## TlInSe, (100)-oriented film, film thickness ~11 Å, plane indexed on the ordered lattice, Cs replacing the outermost Tl atoms
LDA results
electron affinity: 2.14 eV

## 4H-SnS2 [P63mc, #186], molybdenum at the tin position, 1 in every 8 substituted
r²SCAN results
net spin moment of the cell: 2 μB
largest spin moment on one atom: 1.367 μB

## W3Cu2Al4 [C2/m]
SG4 results
density of states within about 0.4 eV of the Fermi level: 0.611 states/eV per atom

## Ga4Al3As4Sb3 [P1, #1], carbon at the arsenic position (site 3 of 4), 1 in every 8 substituted
HSE results
remark: doubtful: it includes the strain energy of another functional's geometry
substitution energy: 3.05 eV

## ZrI4 [C2/c], neutral I vacancy (site 3 of 4), 40-atom cell
EV93 results
net spin moment of the cell: 1.002 μB
largest spin moment on one atom: 0.348 μB

## HfPt3S3Se5 [Cm, #8], neutral sulfur vacancy (site 3 of 3), 24 atoms per supercell
HSE06+D3(BJ) results
remark: doubtful: the run may have ended in a false, metastable or unconverged electronic or spin state
calculated widest gap near the Fermi level: 0.511 eV
calculated gap between filled and empty levels: 0.000 eV

## Ba2Au(100) slab [I4/mcm, #140], 3.9 Å thick film
PET-MAD-S 1.6 (machine-learned potential) results
surface energy: 0.50 J/m²

## IrNiGe2 [Pmc21, #26]
GGA-PBEsol results
density of states within about 0.2 eV of the Fermi level: 0.313 states/eV per atom
shear modulus (Hill average): 76.00 GPa
Young's modulus (Hill average): 198.9 GPa
Poisson's ratio (Hill average): 0.309
longitudinal speed of sound in a polycrystal: 4.882 km/s
transverse speed of sound in a polycrystal: 2.569 km/s

## HfPd2Ag [P4/mmm, #123]
r2SCAN+SOC results
density of states within about 0.2 eV of the Fermi level: 0.305 states/eV per atom
mean Fermi velocity: 6.946 10⁵ m/s

## Rb2ThSnS4 [P2/m, #10], neutral thorium self-interstitial, 32 atoms per supercell
HSE03 results
calculated widest gap near the Fermi level: 1.088 eV
calculated gap between filled and empty levels: 1.088 eV

## MgZr2Mo(110) slab [P4/mmm, #123], 7.2 Å thick film
mBEEF results
work function: 4.07 eV

## Ce2Pd4CuGa3 [P-4m2, #115]
GGA-PBEsol results
lattice constant a: 4.038 Å
lattice constant c: 11.05 Å
density: 9.021 g/cm³
mean distance to the nearest neighbour: 2.613 Å
mean distance from Cu to its 8 nearest neighbours: 2.707 Å